Formation energy, by material and method

CsCl-type CaHg (Pm-3m): calculated: r2SCAN+rVV10 -0.615 eV/atom; DFT (PBE) -0.567 eV/atom; DFT (PBEsol) -0.617 eV/atom; DFT-LDA -0.684 eV/atom; RPBE -0.392 eV/atom | experiment: -114 kJ/mol, or -0.589 eV/atom (formation enthalpy, 298 K, Knudsen effusion mass spectrometry)
SnSO4 (Pnma): calculated: r2SCAN+rVV10 -1.516 eV/atom; r2SCAN meta-GGA -1.464 eV/atom; rev-vdW-DF2 -1.534 eV/atom; DFT (PBEsol) -1.456 eV/atom; HSE06 hybrid DFT -1.397 eV/atom | experiment: -887 kJ/mol, or -1.53 eV/atom (formation enthalpy); -887 kJ/mol, or -1.532 eV/atom (formation enthalpy, 298.15 K)
BiF3 (Fm-3m): calculated: revPBE+D3 -2.361 eV/atom; DFT (PBE) -2.148 eV/atom; DFT (PBEsol) -2.237 eV/atom; SevenNet-l3i5 (machine-learned potential) -2.226 eV/atom; r2SCAN meta-GGA -2.398 eV/atom | experiment: -904 kJ/mol, or -2.34 eV/atom (formation enthalpy, cubic)
Ca5Hg3 (I4/mcm): calculated: DFT (PBE) -0.449 eV/atom; r2SCAN+rVV10 -0.48 eV/atom; r2SCAN meta-GGA -0.48 eV/atom | experiment: -360 kJ/mol, or -0.467 eV/atom (formation enthalpy, 298 K, Knudsen effusion mass spectrometry)